Calculations on a gallium-for-cadmium substitution in Mg3CdO4 (magnesium cadmium oxide) (Pmn21) (1 of 4 replaced) with r2SCAN yield a substitutional energy of -0.39 eV.
Calculations on a lead-for-tin substitution in intermetallic TiNbZnSn (Pmmm) (1 of 8 replaced) with vdW-DF2 (remark: doubtful: it includes the strain energy of another functional's geometry) yield a substitutional energy of 0.83 eV.
With LDA, we obtain for an antimony-for-lead substitution (site 2 of 2) in RbNaPb2As2 (rubidium sodium lead arsenide) (P3m1) (1 of 8 replaced) (remark: doubtful) a substitutional energy of 0.41 eV.
Calculations on a gallium-for-platinum substitution (next to 8 Al, 1 Cu, 4 Ni and 1 Pt) in intermetallic Pt2Ni3CuAl6 (Cm) (1 of 6 replaced) with r²SCAN+rVV10 yield a substitutional energy of 2.58 eV.
Calculations on Ga substituting for Cd in CdZn3O4 (I-42m) (1 in 4) with BEEF-vdW (remark: doubtful: it includes the strain energy of another functional's geometry) yield a substitutional energy of -1.36 eV.
With HSE06, we obtain for I substituting for Se (site 5 of 5) in Mg2Cd4Se5Te (P1) (1 in 20) a substitutional energy of 1.46 eV.
Calculations on a gallium-for-silicon substitution in SiGe (Pmmn) (1 of 16 replaced) with PBEsol yield a substitutional energy of 0.25 eV.
Calculations on a tellurium-for-tin substitution in alpha-SnO (P4/nmm) (1 of 16 replaced) with mBEEF (remark: doubtful: it includes the strain energy of another functional's geometry) yield a substitutional energy of 3.10 eV.
With r²SCAN+rVV10, we obtain for an iodine-for-tellurium substitution (3-fold site) in SnSb2Te4 (R-3m) (1 of 16 replaced) a substitutional energy of 0.16 eV.
Calculations on Ge substituting for Al in InAlO2 (R-3m) (1 in 7) with PBEsol+D3(BJ) (remark: doubtful: it includes the strain energy of another functional's geometry) yield a substitutional energy of 3.75 eV.
With r2SCAN, we obtain for Cd substituting for Zn (site 2 of 3) in Ca2Pt3PdZn4 (P-4m2) (1 in 16) a substitutional energy of 0.50 eV.
With PBEsol, we obtain for a cobalt-for-manganese substitution in intermetallic MnIr4Ga3 (I4/mmm) (1 of 4 replaced) a substitutional energy of 0.86 eV.
Calculations on K substituting for Rb in vacancy-ordered double perovskite Rb2SnCl6 (Fm-3m) (1 in 8) with MACE-MPA-0 (machine-learned potential) yield a substitutional energy of 0.15 eV.
With PET-OMat-S (machine-learned potential), we obtain for an arsenic-for-tin substitution in intermetallic Sc3RuCo2Sn3 (P-62m) (1 of 9 replaced) a substitutional energy of -0.63 eV.
With r2SCAN, we obtain for a tin-for-zinc substitution in intermetallic Mg4Au2Zn (R-3m) (1 of 7 replaced) (remark: doubtful) a substitutional energy of 0.57 eV.
Calculations on an aluminum-for-zinc substitution in intermetallic SrLa3Zn2 (P4/mmm) (1 of 8 replaced) with PET-OMat-S (machine-learned potential) yield a substitutional energy of -0.13 eV.
With PBEsol, we obtain for a fluorine-for-oxygen substitution in La4MnOS6 (P63mc) (1 of 4 replaced) (remark: not the ground state) a substitutional energy of 0.32 eV.
With LDA, we obtain for a magnesium-for-zinc substitution (site 1 of 2) in intermetallic Ag6Zn6Sn (C2/m) (1 of 12 replaced) (remark: doubtful: it includes the strain energy of another functional's geometry) a substitutional energy of -0.09 eV.
With PBEsol, we obtain for a zinc-for-aluminum substitution in InGa2AlAs4 (indium gallium aluminum arsenide) (Amm2) (1 of 4 replaced) a substitutional energy of 0.89 eV.
With r2SCAN, we obtain for Sb substituting for Te (site 4 of 6) in Cd6HgSeTe6 (R3m) (1 in 18) a substitutional energy of 1.20 eV.
With WC, we obtain for a bismuth-for-platinum substitution in a sheet of HfSnPtS6 (hafnium tin platinum sulfide) (1 of 4 replaced) (remark: doubtful: it includes the strain energy of another functional's geometry) a substitutional energy of 1.27 eV.
Calculations on a chlorine-for-oxygen substitution (site 1 of 3) in HfAsO4F (C2/m) (1 of 16 replaced) with PBEsol yield a substitutional energy of 2.86 eV.
With AM05, we obtain for O substituting for C (next to 6 V) in VTaCSi (P-3m1) (1 in 8) (remark: doubtful: it includes the strain energy of another functional's geometry) a substitutional energy of -1.91 eV.
Calculations on a gold-for-lithium substitution (4-fold site) in anticotunnite Li2O (1 of 32 replaced) with r²SCAN+D3(BJ) yield a substitutional energy of 4.72 eV.